1. monoclinic UHg2Cs2Te4 (space group No. 10): r2SCAN+rVV10 shifted to the HSE06 gap calculated blueshift of the absorption onset from the bandgap 0.61 eV, direct optical absorption onset E_onset at 10 μm⁻¹ 2.22 eV, direct optical absorption coefficient α at λ = 589 nm 4.2 per μm, ideal solar cell efficiency for a 0.5 μm thick absorber with direct absorption only 17.7 %
2. orthorhombic C7H4BrF2NO (space group No. 19): r2SCAN+rVV10 mh* along c 4.5 m₀, mh* along a 28 m₀, hole effective mass along the b axis 49 m₀
3. rhombohedral Au4Sc3Y (space group No. 166): r²SCAN L* 67, CIELAB a* (+ red, − green) 16, b* coordinate in CIELAB colour space 9, CIELAB chroma C* 18
4. monoclinic InAg5 (space group No. 12): r²SCAN ε2^inter(0.5 eV) 58, ε2^inter(0.75 eV) 40, ε2^inter(1 eV) 23, ε2^inter(1.25 eV) 11, ε2^inter(1.5 eV) 6.5, ε2^inter(2 eV) 4.8
5. trigonal Pd12La2Si7 (space group No. 147): r²SCAN Pd–Si nearest-neighbor distance 2.42 Å, La–Si nearest-neighbor distance 3.15 Å
6. tetragonal SnZn12 (space group No. 139), 119Sn Mössbauer spectrum: r²SCAN δIS (Sn, rel. to CaSnO3 or SnO2) 3.35 mm/s, Mössbauer quadrupole splitting of tin 0.13 mm/s, tin electric field gradient (Vzz) -1.52 ×10²¹ V/m², Sn quadrupolar asymmetry parameter ηQ 0.00
7. tetragonal Ca2SbAs2 (space group No. 127): r2SCAN+rVV10 real permittivity ε′ at 633 nm -1.3, imaginary dielectric function ε2(633 nm) 16
8. monoclinic LaC2BrO6 (space group No. 15): r2SCAN with spin–orbit coupling hole-band spin splitting 0.00 meV, spin-splitting parameter α of the valence band 0.00 eV Å, magnitude of the conduction-band spin splitting 0.00 meV, spin-splitting coefficient α for conduction electrons 0.00 eV Å
9. Ag2InAl2 (space group P4/mbm): r²SCAN mean ε2 over 800–2500 nm (interband only, no Drude term) 67
10. rhombohedral Pt2Ba6S (space group No. 148): r²SCAN average volume per atom 46.6 Å^3/atom
11. trigonal AuPt2Mg6 (space group No. 164): r²SCAN bare conduction-electron plasma energy Ep 5.90 eV, smallest eigenvalue of the unscreened plasma frequency tensor 4.58 eV, lowest plasmon energy ħω_pl 12.54 eV, −ε1/ε2 at 633 nm 1.1, total solar absorptance of an opaque surface 26 %, visible transmittance T_vis at a film thickness of 10 nm 30 %
12. Co3B (space group Pnma): r²SCAN ε2^inter(3 eV) 14, ε2^inter(5 eV) 8.2
13. tetragonal MoTa6 (space group No. 139): r²SCAN average volume per atom 17.6 Å^3/atom
14. Sn3Te2Se (space group Immm): r2SCAN+rVV10 formation energy from the elements -0.32 eV atom⁻¹
15. tetragonal Zn4Au2Sr (space group No. 136): r²SCAN G-modulus 18.3 GPa, Young's modulus 51.2 GPa, Poisson coefficient 0.39, volumetric mass density 9.43 g cm⁻³, hydrostatic bulk modulus 79.2 GPa, universal anisotropy index A^U 2.6
16. tetragonal PbFr2Br2Cl2 (space group No. 139): r2SCAN+rVV10 average electron effective mass 0.41 m₀